Computed values

[DFT-r2SCAN] Li₂PtO₃ [C2/m]: rms displacement at 298 K (Li, a) = 0.139 Å, rms displacement at 298 K (Li, b) = 0.131 Å, rms displacement at 298 K (Li, c) = 0.123 Å, rms displacement at 298 K (Pt, a) = 0.055 Å, rms displacement at 298 K (Pt, b) = 0.054 Å, rms displacement at 298 K (Pt, c) = 0.060 Å
[DFT-r2SCAN] langasite-type La₃Ga₅HfO₁₄: rms displacement at 298 K (O, c) = 0.090 Å, rms displacement at 298 K (O, perpendicular to c) = 0.104 Å
[DFT-r2SCAN] BiNiIO₆ [P3̄1c]: rms displacement at 298 K (O, c) = 0.094 Å, rms displacement at 298 K (O, perpendicular to c) = 0.086 Å
[r2SCAN+rVV10] RbVSe₂ [Fddd]: rms displacement at 298 K (Rb, a) = 0.172 Å, rms displacement at 298 K (Rb, b) = 0.169 Å, rms displacement at 298 K (Rb, c) = 0.161 Å, rms displacement at 298 K (V, a) = 0.108 Å, rms displacement at 298 K (V, b) = 0.136 Å, rms displacement at 298 K (V, c) = 0.139 Å
[DFT-r2SCAN] Na₂SnO₃ [C2/c]: rms displacement at 298 K (Na, a) = 0.101 Å, rms displacement at 298 K (Na, b) = 0.104 Å, rms displacement at 298 K (Na, c) = 0.099 Å, rms displacement at 298 K (Sn, a) = 0.057 Å, rms displacement at 298 K (Sn, b) = 0.057 Å, rms displacement at 298 K (Sn, c) = 0.067 Å
[DFT-r2SCAN] Nb7B4C4 [Immm]: rms displacement at 298 K (Nb, a) = 0.048 Å, rms displacement at 298 K (Nb, b) = 0.049 Å, rms displacement at 298 K (Nb, c) = 0.048 Å, rms displacement at 298 K (B, a) = 0.058 Å, rms displacement at 298 K (B, b) = 0.060 Å, rms displacement at 298 K (B, c) = 0.065 Å
[DFT-r2SCAN] V₇S₈ [P1̄]: rms displacement at 298 K (V, a) = 0.079 Å, rms displacement at 298 K (V, b) = 0.078 Å, rms displacement at 298 K (V, c) = 0.073 Å, rms displacement at 298 K (S, a) = 0.071 Å, rms displacement at 298 K (S, b) = 0.071 Å, rms displacement at 298 K (S, c) = 0.076 Å
[r2SCAN+U] SmCrTeO6 [P-31c]: rms displacement at 298 K (Sm, c) = 0.061 Å, rms displacement at 298 K (Sm, perpendicular to c) = 0.075 Å, rms displacement at 298 K (Cr, c) = 0.069 Å, rms displacement at 298 K (Cr, perpendicular to c) = 0.056 Å, rms displacement at 298 K (Te, c) = 0.061 Å, rms displacement at 298 K (Te, perpendicular to c) = 0.053 Å
[r2SCAN+rVV10] Nb₂CS₂ [R3̄m]: rms displacement at 298 K (Nb, c) = 0.073 Å, rms displacement at 298 K (Nb, perpendicular to c) = 0.066 Å, rms displacement at 298 K (C, c) = 0.080 Å, rms displacement at 298 K (C, perpendicular to c) = 0.068 Å, rms displacement at 298 K (S, c) = 0.075 Å, rms displacement at 298 K (S, perpendicular to c) = 0.073 Å
[r2SCAN+rVV10] Ba₂GeAs₂ [P2₁/c]: rms displacement at 298 K (As, a) = 0.104 Å, rms displacement at 298 K (As, b) = 0.114 Å, rms displacement at 298 K (As, c) = 0.100 Å
[DFT-r2SCAN] Cs2KMn(CN)6 [P21/c]: rms displacement at 298 K (Mn, a) = 0.166 Å, rms displacement at 298 K (Mn, b) = 0.147 Å, rms displacement at 298 K (Mn, c) = 0.161 Å, rms displacement at 298 K (C, a) = 0.190 Å, rms displacement at 298 K (C, b) = 0.175 Å, rms displacement at 298 K (C, c) = 0.191 Å
[r2SCAN+rVV10] AgInSnTe₄ [I4̄]: rms displacement at 298 K (Te, c) = 0.131 Å, rms displacement at 298 K (Te, perpendicular to c) = 0.130 Å